Calculated properties

At the r2SCAN+rVV10 level, wurtzite Al0.75Sc0.25N with Lu on 2.08% of the cation sites (stress-free, one quasi-random Al35Sc12LuN48 cell) shows an average Born effective charge of Al perpendicular to the c axis of 2.61 e, an average Born effective charge of Al, ∥ c of 2.74 e, an average Born effective charge of Sc perpendicular to the c axis of 2.99 e, an average Born effective charge of Sc, ∥ c of 3.25 e, an average Born effective charge of Lu perpendicular to the c axis of 2.84 e and an average Born effective charge of Lu, ∥ c of 2.95 e.
At the r2SCAN+rVV10 level, monoclinic (P21/c) HfO2 with Al on 12.5% of the cation sites and compensating vacancies on 3.12% of the O sites, with the dopants filling adjacent cation planes in turn, normal to the polar phase's c axis (stress-free, Hf28Al4O62 cell) shows a mean Z* of Al of 3.26 e, a mean Z* of Hf of 5.03 e and a mean Z* of O of -2.48 e.
At the r2SCAN+rVV10 level, Al₀.₇₅Sc₀.₂₅N (wurtzite), La content 8.33% of cation sites ((0001) film, εxx = εyy = +1%, single SQS cell (Al₃₂Sc₁₂La₄N₄₈)) shows an average Born effective charge of Al perpendicular to the c axis of 2.64 e, an average Born effective charge of Al, ∥ c of 2.76 e, an average Born effective charge of La perpendicular to the c axis of 3.80 e, an average Born effective charge of La, ∥ c of 3.81 e, an average Born effective charge of Sc perpendicular to the c axis of 3.05 e and an average Born effective charge of Sc, ∥ c of 3.36 e.
According to r2SCAN+rVV10, Ca-Ge co-doped wurtzite AlN with 4.17% Ca and 4.17% Ge on the cation sites (zero external stress, random alloy modelled by one Al₄₄Ca₂Ge₂N₄₈ SQS) has an average Born effective charge of Al perpendicular to the c axis of 2.54 e, an average Born effective charge of Al, ∥ c of 2.69 e, an average Born effective charge of Ca perpendicular to the c axis of 2.16 e, an average Born effective charge of Ca, ∥ c of 2.21 e, an average Born effective charge of Ge perpendicular to the c axis of 3.00 e and an average Born effective charge of Ge, ∥ c of 3.18 e.
At the r2SCAN+rVV10 level, Ca-Si co-doped wurtzite Al₀.₆₇Sc₀.₃₃N with 4.17% Ca and 4.17% Si on the cation sites (zero external stress, random alloy modelled by one Al₂₈Sc₁₆Si₂Ca₂N₄₈ SQS) shows an average Born effective charge of Al perpendicular to the c axis of 2.66 e, an average Born effective charge of Al, ∥ c of 2.77 e, an average Born effective charge of Sc perpendicular to the c axis of 2.97 e, an average Born effective charge of Sc, ∥ c of 3.23 e, an average Born effective charge of Si perpendicular to the c axis of 3.19 e and an average Born effective charge of Si, ∥ c of 3.48 e.
According to r2SCAN+rVV10, wurtzite AlN with Be on 25% of the cation sites and Ti on 25% of the cation sites (stress-free, one quasi-random Al24Be12Ti12N48 cell) has an average Born effective charge of Al perpendicular to the c axis of 2.71 e, an average Born effective charge of Al, ∥ c of 2.90 e, an average Born effective charge of Be perpendicular to the c axis of 1.91 e, an average Born effective charge of Be, ∥ c of 1.92 e, an average Born effective charge of Ti perpendicular to the c axis of 3.55 e and an average Born effective charge of Ti, ∥ c of 4.14 e.
At the r2SCAN+rVV10 level, AlN (wurtzite), Gd content 41.7% of cation sites (zero external stress, random alloy modelled by one Al₂₈Gd₂₀N₄₈ SQS) shows an average Born effective charge of Al perpendicular to the c axis of 2.66 e, an average Born effective charge of Al, ∥ c of 2.77 e, an average Born effective charge of Gd perpendicular to the c axis of 3.20 e, an average Born effective charge of Gd, ∥ c of 3.33 e, an average Born effective charge of N perpendicular to the c axis of -2.89 e and an average Born effective charge of N, ∥ c of -3.00 e.
According to r2SCAN+rVV10, AlN (wurtzite), In content 8.33% of cation sites ((0001) film, εxx = εyy = -3%, single SQS cell (Al₄₄In₄N₄₈)) has an average Born effective charge of Al perpendicular to the c axis of 2.53 e, an average Born effective charge of Al, ∥ c of 2.67 e, an average Born effective charge of In perpendicular to the c axis of 2.58 e, an average Born effective charge of In, ∥ c of 2.75 e, an average Born effective charge of N perpendicular to the c axis of -2.54 e and an average Born effective charge of N, ∥ c of -2.68 e.